Calculated properties

CS₂ (space group P4₂/mnm, tetragonal) | r²SCAN+D3(BJ) (remark: doubtful) | conduction-band effective mass 1.52 m₀
Sc4SeO2 (space group R-3m) | SevenNet-0 (machine-learned potential) (remark: doubtful: it relaxed to a cell whose proportions differ from the given one's by over 8%) | cell volume per atom 15 Å3/atom
Ti6Co4Si3Ge3 (space group Amm2), on the lattice of Hf6Co4Si3Ge3 | BEEF-vdW | electronic density of states near the Fermi level (within about 0.4 eV) 0.924 states/eV per atom
Hf₂ZrTaW₄Si₄ (space group Amm2, orthorhombic) | DFT-r2SCAN | bulk elastic modulus 217 GPa
GdAgOS (space group P4/nmm) | DFT-PBEsol (remark: without LO-TO splitting) | top zone-centre optical mode 489 cm-1
Cu₂ZnGeS₂Te₂ (space group C2, monoclinic), (001) biaxial strain, ε = -1.2% | DFT-HSE06 | computed minimum direct energy gap 1.098 eV | elastic strain energy 2.087 meV per atom | mean in-plane stress (negative in compression) -1.232 GPa
Ba₂NiF₆ (space group P-3m1, trigonal) | DFT-PBEsol | largest local spin magnetic moment μ_spin 1.658 μB [measured: Ba2NiF6 (tetragonal, I4/mmm): ordered moment = 1.9 μB (for Ni, 4.2 K)]
Y₂N₃ (space group P-3m1, trigonal) | PET-OMat-S (machine-learned potential) (remark: doubtful: it relaxed to a cell whose proportions differ from the given one's by over 8%; without LO-TO splitting) | top zone-centre optical mode 421 cm-1